DFT results

At the optB88-vdW//rev-vdW-DF2 level, the net reaction MoF₅(g) + 5SiH(CH₃)₃(g) = Mo(s) + 5SiF(CH₃)₃(g) + (5/2)H₂(g) (remark: this method missed its lab check, putting depositions too far uphill) shows an electronic contribution to the reaction energy of -6.19 eV, a Gibbs reaction energy at 200 °C, all gases at 1 bar each of -6.81 eV, a Gibbs reaction energy at 300 °C, all gases at 1 bar each of -6.93 eV and a Gibbs reaction energy at 400 °C, all gases at 1 bar each of -7.05 eV.
According to RPBE//rev-vdW-DF2, the overall ALD reaction Ru(PF₃)₅(g) + 5 (CH₃)₂NNH₂(g) → Ru(s) + 10 HCN(g) + 5 PH₃(g) + 15 HF(g) (remark: this method missed its lab check, putting depositions too far uphill) has an electronic contribution to the reaction energy of 19.11 eV, a Gibbs reaction energy at 200 °C, all gases at 1 bar each of -1.32 eV, a Gibbs reaction energy at 300 °C, all gases at 1 bar each of -4.98 eV and a Gibbs reaction energy at 400 °C, all gases at 1 bar each of -8.64 eV.